| compound | symmetry | system | method | surface energy [J/m^2] |
|---|---|---|---|---|
| Sr3NbO5 | P4/mmm | (101) surface | r2SCAN+rVV10 | 1.07 |
| iron vanadate | No. 63 | (001) surface plane | r2SCAN+U | 0.76 |